First-principles data

[BEEF-vdW] GaZnAuTi (space group #47), neutral Ga-on-Au antisite defect, 32-atom simulation cell: near-Fermi-level density of states (DOS, window half-width ≈ 0.4 eV) = 0.586 states/eV per atom
[DFT-r2SCAN] Ti4NbN4 (space group I4/m): near-Fermi-level density of states (DOS, window half-width ≈ 0.4 eV) = 0.427 states/eV per atom
[vdW-DF-cx] ordered In4.5Ga0.5Sn (space group #123), neutral Ga-on-In antisite defect (site 3 of 4), 24-atom simulation cell: near-Fermi-level density of states (DOS, window half-width ≈ 0.4 eV) = 0.480 states/eV per atom
[DFT-PBEsol] SnCd2Se3S (space group #1): ΔH_f = -0.5 eV atom⁻¹
[DFT-PBEsol] Ni4Zr3Si2(10-10) surface (space group #189), 21.8 Å slab: vacuum work function = 3.8 eV
[DFT-PBEsol] Ni2Ir (space group #139): bulk modulus = 273 GPa
[PET-OMat-S (machine-learned potential)] BiCa2As (space group #123), Bi-site Sn, site fraction 1/8: substitution energy = 0.2 eV
[BEEF-vdW] Pd4NiAl5 (space group P4/mmm), (110) surface, 8.5 Å film: near-Fermi-level density of states (DOS, window half-width ≈ 0.2 eV) = 0.421 states/eV per atom
[DFT-HSE06] Rh2CrSe4 (space group #2), neutral Rh vacancy, 28-atom supercell, referenced to the pure elements (remark: doubtful: it includes the strain energy of another functional's geometry): formation energy E_f = 1.3 eV
[DFT-r2SCAN] Nb14TaSb (space group #123), neutral Nb vacancy (site 5 of 5), 32-atom simulation cell: maximum host-atom displacement = 0.163 Å
[rVV10] NbW3Se7Te (space group P3m1): near-Fermi-level density of states (DOS, window half-width ≈ 0.4 eV) = 0.305 states/eV per atom
[r²SCAN+D3(BJ)-ATM] La3Cu2Sn2 (space group Immm), (100) surface, 10.9 Å film: near-Fermi-level density of states (DOS, window half-width ≈ 0.2 eV) = 0.797 states/eV per atom, spin polarization near the Fermi level = 31.64 %, highest spin magnetic moment among all atomic sites = 0.348 μB